DFT results

Task: estimate the r2SCAN result for monoclinic Pt8CoMo2 (No. 12).
Answer: formation energy -0.22 eV per atom

Task: estimate the r2SCAN+rVV10 result for orthorhombic C8H12S2 (No. 64).
Answer: nearest neighbours (C–H) 1.09 Å and nearest neighbours (C–S) 1.82 Å

Task: estimate the r2SCAN result for tetragonal Pt4La2GeAs3 (No. 115).
Answer: calculated band gap with spin-orbit coupling 0.00 eV

Q: What does r2SCAN+rVV10 shifted to the HSE06 gap give for rhombohedral ordered BiSbTe1.5Se1.5 (No. 160)?
A: The calculated onset above band gap is 0.20 eV, the onset of direct absorption at 10 per μm is 1.32 eV, the direct absorption at 589 nm is 61 per μm and the efficiency of an ideal solar cell 0.5 μm thick by direct absorption is 14.8 %.

Task: estimate the r2SCAN+rVV10 result for monoclinic NpTl2LiSe4 (No. 10).
Answer: formation energy -1.00 eV per atom

Q: What does r2SCAN+rVV10 give for the 197Au Mössbauer spectrum of SrCaAuSb (F-43m)?
A: The quadrupole splitting (Au) is 0.00 mm/s.

Q: What does r2SCAN give for YNiGa3Ge (I4mm)?
A: The electrons per atom (filled shells, Ga 4p) is 2.1, the band centre from the Fermi level (filled shells, Ga 4p) is -4.01 eV, the electrons per atom (filled shells, Ge 4s) is 1.3, the band centre from the Fermi level (filled shells, Ge 4s) is -8.80 eV, the electrons per atom (filled shells, Ge 4p) is 2.7 and the band centre from the Fermi level (filled shells, Ge 4p) is -3.49 eV.

Task: estimate the r2SCAN result for rhombohedral ordered LiTa0.125Nb0.875O3 (No. 146).
Answer: elastic constant (C11) 211 GPa, elastic constant (C12) 61.4 GPa, elastic constant (C13) 70.7 GPa, elastic constant (C33) 246 GPa, elastic constant (C44) 63.3 GPa and elastic constant (C14) -9.0 GPa